{"formula": "Pt3Rb2S4", "sg": "Fmmm, #69", "case": "O incorporated on the S sublattice (OS), sublattice concentration 1/16", "xc": "DD-RSH-CAM", "calculated widest gap near the Fermi level [eV]": 3.258, "calculated gap between filled and empty levels [eV]": 3.258}
{"formula": "La2NiAu2", "sg": "C2/m", "xc": "r2SCAN+rVV10", "volume [Å³ per atom]": 23.8}
{"formula": "ZnCaSrAs2", "sg": "Cmc21, #36", "case": "Si incorporated on the As sublattice (SiAs) (6-fold site), sublattice concentration 1/12", "xc": "r2SCAN", "substitution energy [eV]": 2.47}
{"formula": "ZnMg2O3", "sg": "Cmmm, #65", "case": "(010) facet, thickness t = 19.1 Å", "xc": "r2SCAN", "calculated band gap [eV]": 2.22}
{"formula": "Cr2B", "case": "thin (010)-oriented layer, ~7 Å thick, outermost Cr replaced by Mn", "xc": "PBEsol", "remark": "doubtful", "net magnetic moment [μB per atom]": 0.12}
{"formula": "CuCoF6", "sg": "C2/m, #12", "case": "Ag incorporated on the Cu sublattice (AgCu), sublattice concentration 1/4", "xc": "vdW-DF-cx", "remark": "doubtful: it includes the strain energy of another functional's geometry", "substitution energy [eV]": 1.71}
{"formula": "ZrPbF6", "sg": "Cmme, #67", "case": "(110) facet, thickness t = 9.3 Å", "xc": "r2SCAN", "ionization potential [eV]": 8.83}
{"formula": "ZrHf3C3N", "sg": "Cm, #8", "case": "neutral C monovacancy (VC) (site 3 of 6), 48-atom cell, chemical potentials of the pure elements", "xc": "r2SCAN", "formation energy [eV]": 2.09}
{"formula": "Ga2Sr5", "sg": "C2/c, #15", "xc": "SCAN+rVV10", "remark": "doubtful: it includes the strain energy of another functional's geometry", "formation energy [eV per atom]": -0.25}
{"formula": "cubic GaSb", "case": "Ag incorporated on the Ga sublattice (AgGa), dopant: Ag, 6.25%", "xc": "r2SCAN", "remark": "doubtful: the k-mesh, or the interpolation on it, may be too coarse", "lattice constant a [Å]": 6.132, "mean distance from the doped site to its 4 nearest neighbours [Å]": 2.666, "change in volume per atom [%]": -0.007}
{"formula": "MgSiO3 post-perovskite", "sg": "Cmcm, #63", "case": "Zr incorporated on the Mg sublattice (ZrMg), sublattice concentration 1/12", "xc": "HISS", "calculated widest gap near the Fermi level [eV]": 5.857, "calculated gap between filled and empty levels [eV]": 2.381, "expt.": "undoped MgSiO3 (enstatite, Pbca): band gap 8.8 eV (300 K, normal-incidence specular reflectance)"}
{"formula": "WV6Ge", "sg": "Pm-3, #200", "case": "Zr incorporated on the W sublattice (Zr_W), sublattice concentration 1/4", "xc": "PBEsol+DMFT", "largest lasting moment of a d shell in the paramagnet [μB]": 0.218, "largest instantaneous moment of a d shell [μB]": 1.891}